Simulation summary

- Sr2HfPt4Ge3 [C222], Au_{Pt} (site 1 of 3), 1 out of 12: r2SCAN+rVV10 DOS near EF (about ±0.4 eV) 0.521 states/eV per atom
- HfRhAs [Pnma]: r2SCAN+SOC DOS near EF (about ±0.4 eV) 0.222 states/eV per atom
- TiW [R3], neutral O_{i}, cell size N_atoms = 32: HSE06 hybrid DFT (remark: doubtful: the average over energy may be far from the value at the Fermi level itself, and can even change the other way) DOS near EF (about ±0.4 eV) 0.640 states/eV per atom
- PdTa2S4Te2 [C2/m]: rev-vdW-DF2 DOS near EF (about ±0.4 eV) 0.228 states/eV per atom
- MoCr4 [I4/m], neutral V_{Mo}, cell size N_atoms = 25: r2SCAN+SOC (remark: doubtful: the average over energy may be far from the value at the Fermi level itself, and can even change the other way) DOS near EF (about ±0.4 eV) 0.744 states/eV per atom
- BaPt2Cd4 [P42/mnm], Hg_{Cd}, 1 out of 16: HSE06 hybrid DFT DOS near EF (about ±0.4 eV) 0.314 states/eV per atom
- YNiP [P63/mmc]: HSE06 hybrid DFT DOS near EF (about ±0.4 eV) 0.289 states/eV per atom
- Mg2ScPd [Cmcm]: LAK DOS near EF (about ±0.4 eV) 0.568 states/eV per atom
- Sc5Si3 [P63/mcm]: HSE06 hybrid DFT DOS near EF (about ±0.4 eV) 0.434 states/eV per atom
- ZnRu7Si8 [I4/mmm], two solute atoms near each other: DFT (PBEsol) DOS near EF (about ±0.4 eV) 0.272 states/eV per atom
- W5Mo7 [C2/m], Mn_{W} (next to 6 Mo and 2 W), 1 out of 15: HSE06 hybrid DFT DOS near EF (about ±0.4 eV) 0.399 states/eV per atom, electron spin polarization in an energy window around EF 3.03 %, largest single-site spin moment (m_max) 3.954 μ_B
- ordered Hf0.25Zr0.75N [P-6m2], Ti_{Hf}, 1 out of 4: BEEF-vdW DOS near EF (about ±0.4 eV) 0.296 states/eV per atom